{"compound": "wurtzite indium phosphide", "space_group": "P6₃mc", "system": "(10-10) face, 14.3 Å film", "method": "PBE", "conduction band minimum below the vacuum level [eV]": 4.01, "lab value": "InP (F-43m): electron affinity = 4.4 eV (approximate value)"}
{"compound": "In₂Ga₂AsN₃", "space_group": "Pm", "method": "revPBE", "remark": "doubtful: it includes the strain energy of another functional's geometry", "enthalpy of mixing ΔH_mix from the Pmc21 end members InGaN₂ and InGaAs₂ [meV per atom]": 220.7}
{"compound": "Bi2Te3", "space_group": "R-3m", "system": "sheet, 1 layer", "method": "r²SCAN+D3(BJ)", "conduction band minimum below the vacuum level [eV]": 4.23, "lab value": "Bi2Te3 (R-3m): electron affinity = 5.2 eV"}
{"compound": "LiNbO3-type manganese titanate", "system": "point defect Bi(Ti), 1 in 8", "method": "PBEsol", "net μ_spin per cell [Bohr magnetons]": 1, "maximum spin magnetic moment on a single atom [Bohr magnetons]": 4.199}